Calculated properties

[PET-MAD-S 1.6 (machine-learned potential)] Ga2AlPSe3 (Cm) (remark: without LO-TO splitting): highest optical phonon frequency at Γ = 418 cm-1
[PBEsol] Ta3Co (Cmcm) (remark: without LO-TO splitting): highest optical phonon frequency at Γ = 211 cm-1
[MACE-MPA-0 (machine-learned potential)] Nb3Ru5Co4 (Pmmm) (remark: without LO-TO splitting): highest optical phonon frequency at Γ = 216 cm-1
[HSE12s] RuPt3Al4 (P4/mmm) (remark: without LO-TO splitting): highest optical phonon frequency at Γ = 394 cm-1
[MACE-MPA-0 (machine-learned potential)] Zn4InAlO7 (P6_3/mmc) (remark: without LO-TO splitting): highest optical phonon frequency at Γ = 603 cm-1
[rVV10] C2H2Cl4 (P21/c), at 2 GPa (remark: without LO-TO splitting): highest optical phonon frequency at Γ = 3037 cm-1
[PET-OMAD-S (machine-learned potential)] YTi2N3 (I4/mmm) (remark: without LO-TO splitting): highest optical phonon frequency at Γ = 612 cm-1
[PBEsol] Ge4Te3Se (Pm-3m) (remark: without LO-TO splitting): highest optical phonon frequency at Γ = 102 cm-1
[MACE-MPA-0 (machine-learned potential)] Ni4InSn2Sb (I4/mmm) (remark: without LO-TO splitting): highest optical phonon frequency at Γ = 177 cm-1
[PBEsol] GeSi5 (P-3m1), [0001] axis strained uniaxially by +2% (remark: without LO-TO splitting): highest optical phonon frequency at Γ = 497 cm-1
[PET-OMat-S (machine-learned potential)] Pd2BiTe3 (P-3m1) (remark: without LO-TO splitting): highest optical phonon frequency at Γ = 187 cm-1
[rVV10] ordered PtSe1.2Te0.8 (P-3m1) (remark: without LO-TO splitting): highest optical phonon frequency at Γ = 195 cm-1
[MACE-MPA-0 (machine-learned potential)] ordered Sc0.8In0.2N (I4/m) (remark: without LO-TO splitting): highest optical phonon frequency at Γ = 533 cm-1
[MACE-MPA-0 (machine-learned potential)] Ta5Al (Cmmm) (remark: without LO-TO splitting): highest optical phonon frequency at Γ = 261 cm-1
[PBEsol] NbMnCoPt (Pmmm) (remark: without LO-TO splitting): highest optical phonon frequency at Γ = 269 cm-1
[MACE-MPA-0 (machine-learned potential)] CsBe4As3 (P4/mmm) (remark: without LO-TO splitting): highest optical phonon frequency at Γ = 526 cm-1